Calculated properties

crystal	space group	case	method	remark	result
fluorinated monoclinic HfO2(-111) surface (18.3 F/nm²)	-	surface Hf atom (bonded to 3 O and 4 F, and to Cl of the adsorbate; 2.1 Å below the adsorbate-free surface's top heavy atom) beside intact adsorbed AlMe2Cl, adsorbate coverage of 0.76 per nm²	r2SCAN on r2SCAN+rVV10 geometries	the surface is metastable, as it has a lower form; a bond of the surface opens	net Bader charge of the hafnium atom in the ground state 2.71 e
amorphous Ta2O5 with 4.7 OH per nm²	-	Hf atom (in C6H17HfN2O; bonded to 2 N and O, and to 2 O of the surface) of the adsorbed product of the step O-Hf(NEtMe)3* + H2O → O-Hf(NEtMe)2(OH)* + HNEtMe (earlier: Hf(NEtMe)4 binds at O-H and loses NEtMe as HNEtMe), coverage 0.79 per nm²	r2SCAN on r2SCAN+rVV10 geometries	one small patch, and a learned potential made the glass; the surface is metastable, as it has a lower form; the product may have lower forms	net Bader charge of the hafnium atom in the ground state 2.49 e; final-state Bader charge of Hf, including the core-hole charge 2.56 e; screening electrons gained by the adsorbate with the core hole (Bader count, which overstates charge transfer) 0.26
NH2/NH-terminated β-Si3N4(10-10) with 4.5 NH2 nm⁻² and 4.5 NH nm⁻²	-	Hf atom (bonded to 4 N, and to 2 N of the surface) of intact adsorbed Hf(NMe2)4, adsorbate coverage of 0.76 per nm²	r2SCAN on r2SCAN+rVV10 geometries	-	net Bader charge of the hafnium atom in the ground state 2.45 e; final-state Bader charge of Hf, including the core-hole charge 2.44 e; screening electrons gained by the adsorbate with the core hole (Bader count, which overstates charge transfer) 0.17
hydroxylated m-ZrO2(-111) with 2.3 terminal OH, 2.3 bridging OH and 2.3 H2O per nm²	-	Hf atom (in C9H24HfN3; bonded to 3 N, and to 3 O of the surface) of the adsorbed product of the step O-H* + Hf(NEtMe)4 → O-Hf(NEtMe)3* + HNEtMe, adsorbate coverage of 0.75 per nm²	r2SCAN on r2SCAN+rVV10 geometries	the product may have lower forms	net Bader charge of the hafnium atom in the ground state 2.53 e; final-state Bader charge of Hf, including the core-hole charge 2.56 e; screening electrons gained by the adsorbate with the core hole (Bader count, which overstates charge transfer) 0.34
H-terminated Ge(100)-(2×1) (one H per dimer atom)	-	Hf atom (bonded to 4 Cl and H) of intact adsorbed HfCl4, adsorbate coverage of 0.78 per nm²	r2SCAN on r2SCAN+rVV10 geometries	-	net Bader charge of the hafnium atom in the ground state 2.31 e
bare 4H-SiC(11-20)	-	Hf atom (bonded to 4 N, and to C of the surface) of intact adsorbed Hf(NMe2)4, adsorbate coverage of 0.93 per nm²	r2SCAN on r2SCAN+rVV10 geometries	partly dissociated, with a bond stretched by over 18%; less sure, as electrons probably drifted into a level that the hole pulls down	final-state Bader charge of Hf, including the core-hole charge 2.20 e; screening electrons gained by the adsorbate with the core hole (Bader count, which overstates charge transfer) 0.52
AlN(0001) with its top Al layer fully capped by OH and H2O in a 3:1 ratio	-	Hf atom (in C8H26HfN4; bonded to 4 N, and to O of the surface) of reacted Hf(NMe2)4 (turned into C8H26HfN4 (with H2 from the slab, on O)), adsorbate coverage of 1.00 per nm²	r2SCAN on r2SCAN+rVV10 geometries	the slab has an unscreened polarization field; the surface is metastable, as it has a lower form; other products may be lower	net Bader charge of the hafnium atom in the ground state 2.42 e; final-state Bader charge of Hf, including the core-hole charge 2.41 e; screening electrons gained by the adsorbate with the core hole (Bader count, which overstates charge transfer) 0.19
hafnon (hafnium orthosilicate)	-	silicon-on-hafnium antisite neighboring a vacant oxygen site, charge state 0	r²SCAN	-	q_Bader(Hf) for one atom 2.8 Å from the defect center 2.62 e; q_Bader(O) for one atom 2.9 Å from the defect center -1.59 e; q_Bader(Si) for one atom 3.1 Å from the defect center 3.18 e; O Bader charge (mean of 2 atoms, 3.3 Å from defect centre) -1.48 e; q_Bader(O) for one atom 3.7 Å from the defect center -1.47 e; O Bader charge (mean of 2 atoms, 3.8 Å from defect centre) -1.46 e
sphalerite-type ZnS(110) with one H2S for each top-layer Zn, one third of them dissociated into SH and H	-	Hf atom (in Cl4Hf; bonded to 4 Cl, and to 2 S of the surface) of reacted HfCl4 (turned into Cl4H2HfS (with H2S from the slab, on S and Zn)), adsorbate coverage of 0.82 per nm²	r2SCAN on r2SCAN+rVV10 geometries	the surface is metastable, as it has a lower form; other products may be lower	net Bader charge of the hafnium atom in the ground state 2.35 e
hexagonal tantalum mononitride (TaN)	P-62m, hexagonal	hafnium diffusion via vacancies, on the Ta sublattice, in a pair with one Ta vacancy	r²SCAN	-	net Bader charge of the Hf atom in the transition state 2.11 e; m_Hf at the TS 0 μ_B; saddle-point relaxation volume 2.0 Å3; minimum Hf-N distance at the transition state 2.15 Å